Computed values

r²SCAN predicts that Ti-for-Al substitution at the coincidence-site-lattice interface of IrAl(110) with O-terminated α-quartz SiO2(0001) (solute on an Al site 0.8 Å from the interface, one per 1.27 nm², 10:6 cell match, 0° rotation, SiO2 strain 1.4% and -0.6%) (remark: not checked against measurements; an idealized interface, with no sites tried inside the SiO2; the partner has distorted; the host has moments that may be an artifact) has a segregation energy from a substitutional site in bulk IrAl (negative if bound) of -0.76 eV.
RPBE predicts that substitutional Sn on the Al site at the Σ3 (112)[1-10] symmetric tilt grain boundary of CsCl-type IrAl (one impurity atom per 0.88 nm²) (remark: not checked against measurements) has a segregation energy from a substitutional site in bulk IrAl (negative if bound) (most stable site) of -0.94 eV.